Q: What does DD-PBE0 on HSE06 geometries give for Rh on Ti's site in tetragonal SrTiO3 [I4/mcm] (charge 0, spin 1/2, about C1 symmetry, nucleus: O with 2 Ti at 1.88 to 2.03 Å and 2 Sr at 2.65 to 2.69 Å, 4.25 Å from the atom with the most spin) (remark: some of the distortion may be the host's own)?
A: The isotropic ¹⁷O hyperfine coupling a is -1.12 MHz, the axial ¹⁷O hyperfine coupling b (A∥ = a + 2b) is -1.71 MHz, the quadrupole coupling eQVzz/h of ¹⁷O is -0.94 MHz and the net spin on the atom (in its Voronoi cell) is 0.010 electrons.

Q: What does DFT-PBEsol give for diffusion of interstitial Zn in zinc-blende AlAs (path: the lowest for long-range travel, charge +2) (remark: not checked against measurements)?
A: The migration barrier is 0.54 eV, the migration volume (positive if pressure raises the barrier) is 0.8 Å³, the slope of the migration barrier with tensile biaxial strain in the (001) plane is -4 meV/%, the slope of the migration barrier with tensile strain under uniaxial stress along [110] (minimum over orientations) is -6 meV/% and the slope of the migration barrier with tensile strain under uniaxial stress along [110] (maximum over orientations) is 2 meV/%.

Task: estimate the DFT-r2SCAN result for an O atom (bonded to 4 In; 3.44 Å from the defect) at interstitial H (charge +1; as a hydroxyl; nearest metals Zn at 2.5 Å, In at 2.6 Å, In at 2.7 Å, In at 2.9 Å and In at 3.1 Å) in amorphous In-Zn-O with In:Zn = 5:1 (remark: not checked against measurements; a learned potential made the glass; without the cell's charged background, about 0.2 eV higher per unit of positive charge; with the core hole its sign may differ).
Answer: initial-state O 1s binding-energy shift (relative to its element's mean in the defect-free film) 0.08 eV and initial-state O 1s binding-energy shift (relative to the same atom without the defect) -0.15 eV

Q: What does DFT-PBEsol give for Ru at the Σ7 (321) symmetric tilt boundary with a [-111] tilt axis in fcc copper (substituting for Cu, 4.18 solute atoms per nm²) (remark: the functionals differ on the solute's moment)?
A: The magnetic moment of the Ru solute is 0.00 μB.

Q: What does rev-vdW-DF2 give for the band of the bend of OH bonded to Si (mixed with the Si-O stretch of OH bonded to Si; motion of the slab's own bonds; the lower in wavenumber of 2 such; one mode per cell) at the reacting site before the step O-SiMe3* + HfCl4 → O-HfCl3* + SiMe3Cl (earlier: SiMe3(NMe2) binds at O-H and loses NMe2 as HNMe2) on SiO2(101) (α-cristobalite, 4.9 single silanols/nm²) (1.6 nm² cell) (remark: not checked against measurements)?
A: The infrared intensity (per cell, field normal to the surface) is 0.5 km/mol.

Q: What does DFT-r2SCAN give for La on Hf's site next to Mg on Hf's site in HfO2 [Pca21] (in its lowest form at each charge) (remark: not checked against measurements)?
A: The relaxation volume (charge -1, Fermi level at the valence band top) is 11.8 Å³, the relaxation volume (charge -1, Fermi level at the conduction band bottom) is 10.1 Å³, the slope of the formation energy with tensile biaxial strain in the (001) plane (charge -1, Fermi level at the valence band top) is -162 meV/% and the slope of the formation energy with tensile strain under uniaxial stress along [100] (charge -1, Fermi level at the valence band top) is -47 meV/%.

Task: estimate the PBEsol on r2SCAN geometries result for Sc on Zr's site in ZrN [Fm-3m] (rich limits set by the pure elements or spontaneous vacancies, ignoring other compounds) (remark: not checked against measurements).
Answer: solution energy (Zr-rich, Sc from bulk Sc) -0.97 eV and solution energy (N-rich, Sc from bulk Sc) -3.94 eV

Q: What does DFT-HSE06 give for Sn at the Zn position in ordered Mg0.25Zn0.75Se [#215] (an ordered alloy, with the pure elements as reservoirs) (remark: not checked against measurements)?
A: The formation energy with Fermi level in mid gap is 2.09 eV, the most stable charge with Fermi level in mid gap is 1 e, the formation energy with Fermi level at valence band top (charge +2) is -0.51 eV, the formation energy with Fermi level at valence band top (charge +1) is 0.77 eV and the formation energy with Fermi level at valence band top (charge 0) is 2.36 eV.

Task: estimate the r2SCAN+rVV10//rev-vdW-DF2 result for attack of O* on Rh(acac)* forming Rh(CH3C(O)CHC(CH2)O)* and OH* on rhodium (100) (acac: acetylacetonate) (remark: this method puts whole depositions too far uphill).
Answer: reaction energy (each species adsorbed separately) -0.43 eV

Q: What does r2SCAN with semicore states give for an O atom (bonded to 1 In and 2 Ga at 1.84 to 2.06 Å) in amorphous 3:2:1 indium-gallium-zinc oxide (defect-free, quenched sample 6) (remark: such values missed their lab check; a learned potential made the glass)?
A: The quadrupole coupling C_Q of ¹⁷O is 5.60 MHz.

Q: What does PBEsol on r2SCAN+rVV10 geometries give for a free-standing (010) slab of polar orthorhombic (Pca21) ZrO2 with 2 cation layers (polar axis c, with 2 H2O taken up on each face per 27 Å² cell) (remark: the same calculation in r2SCAN+rVV10 missed its lab check)?
A: The surface energy (mean of both faces, relative to the crystal and free H2O at 0 K) is -0.17 J/m².

Q: What does DD-PBE0 on HSE06 geometries give for Ti at the Y position in cubic Y2O3 [#206] (charge 0, spin 1/2, on the Y site with 6 O at a mean 2.28 Å, about S6 symmetry, nucleus: Y with 6 O at 2.25 to 2.32 Å, 3.46 Å from the atom with the most spin, mean of 6 alike)?
A: The net spin on the atom (in its Voronoi cell) is 0.001 electrons.

Q: What does r2SCAN + transition-state theory with a kT/h prefactor give for a Si dangling bond (backed by three C) near the interface of nitrided SiO2 on the polar faces of 4H-SiC (0.7 Å into the 4H-SiC from interface 1, the Si face, (0001), of 4H-SiC against nitrided SiO2, total charge 0, reaction: Si-H + HF → Si-F + H2) (remark: one path at one site in one model; not checked against measurements)?
A: The log10 of the zero-point-corrected forward rate per second (at 125 °C) is -6.6 and the log10 of the zero-point-corrected forward rate per second (at 400 °C) is 1.6.

Q: What does PBE0-D4//rev-vdW-DF2 give for solid Os(C7H10)(C6H6) (C7H10 has SMILES CC1=CCCC=C1) (molecular crystal, space group P212121, 4 formula units per primitive cell, hypothetical packing copied from the Ru analogue) (remark: the same calculation in rev-vdW-DF2 missed its lab check on differences between like compounds)?
A: The sublimation enthalpy at 298 K is 87.4 kJ/mol.

Q: What does r2SCAN+rVV10 give for tetragonal (P42/nmc) ZrO2 co-doped with 3.12 at.% Si and 3.12 at.% Sn (cation basis) (stress-free, one quasi-random Zr30SiSnO64 cell)?
A: The volume per cation site is 33.54 Å³.

Task: estimate the DLPNO-CCSD(T)/CBS//B3LYP-D4 plus ωB97M-V/SMD solvation result for the SiF3-NHSiH3 + H3PO4 reaction in water (Si–N bond breaking, silicon nitride cluster model) (no further explicit waters, etchant at 1 mol/L, associative path) (remark: this method missed its lab check).
Answer: Gibbs energy of the reactant complex relative to the separated reactants (25 °C) 24.1 kJ/mol, Gibbs energy of the first intermediate relative to the separated reactants (adduct, 25 °C) 23.7 kJ/mol, Gibbs energy of the second transition state relative to the separated reactants (H transfer, 25 °C) 38.2 kJ/mol, Gibbs energy of the second intermediate relative to the separated reactants (adduct, 25 °C) -9.1 kJ/mol, Gibbs energy of the third transition state relative to the separated reactants (Si-N breaks and H transfer, 25 °C) 23.6 kJ/mol and Gibbs energy of the product complex relative to the separated reactants (25 °C) -22.7 kJ/mol